r2SCAN meta-GGA predicts that an In atom (bonded to 5 O at 2.06 to 2.20 Å) in InGaZnO$_{4}$ (amorphous, low density, 5.24 g/cm³) (no defects, quench #6) (remark: such values missed their lab check, which had only other elements; a learned potential made the glass) has a ¹¹⁵In NMR quadrupolar coupling parameter C_Q of -92 MHz and an EFG tensor asymmetry of 0.85.
LAK on r²SCAN geometries gives an In atom (bonded to 6 O at 2.10 to 2.35 Å) in amorphous In2O3 (defect-free, quenched sample 2) (remark: such values missed their lab check, which had only other elements; a learned potential made the glass) a ¹¹⁵In NMR quadrupolar coupling parameter C_Q of -236 MHz.